Computed values

reaction Ru(PhEt)(chd)* → Ru(cyclo[CH2CHCHCHCHCH])(PhEt)* + H* on Ru(0001) precovered with 7.5 NH per nm², 1.59 nm² cell, PhEt: ethylbenzene, chd: 1,3-cyclohexadiene / RPBE//rev-vdW-DF2 (remark: it binds differently on the clean surface) / energy of the transition state less that on the clean surface, both relative to the gas: 0.86 eV
reaction MoH2Cp2* → MoHCp2* + H* on Mo(110) precovered with 11.4 H per nm², 1.75 nm² cell / optB88-vdW//rev-vdW-DF2 (remark: the same calculation in rev-vdW-DF2 missed its lab check on clean surfaces' barriers; the clean surface's value is doubtful) / energy of the transition state less that on the clean surface, both relative to the gas: 1.20 eV
surface reaction Rh(acac)3(ads) → Rh(acac)2(ads) + acac(ads) on Rh(111) at an initial O coverage of 5.1 nm⁻², 1.57 nm² cell, acac: acetylacetonate / rev-vdW-DF2 (remark: this method missed its lab check on clean surfaces' barriers; DFT didn't follow the whole path; the clean surface's value is doubtful) / energy of the transition state less that on the clean surface, both relative to the gas: 1.16 eV